First-principles data

Task: estimate the G0W0@r²SCAN + r²SCAN relaxation energies result for Re<sub>Al</sub> in zinc-blende AlP in F-43m (remark: spin-orbit coupling matters here, and is left out; less sure for a partly filled d or f shell; not converged with the cell's size; not checked against measurements).
Answer: donor level (+/0) above E<sub>v</sub> 1.22 eV

Task: estimate the DD-r²SCAN result for Zr on Si's site next to a vacancy of O in α-quartz SiO2 in P3221 (in its lowest form at each charge) (remark: not checked against measurements).
Answer: acceptor ionization energy (0/−) 8.45 eV, pressure coefficient of ε(0/-1) − E<sub>V</sub> 15 meV/GPa and rate of change with pressure of E<sub>C</sub> − E<sub>T</sub> for the (0/-1) level 114 meV/GPa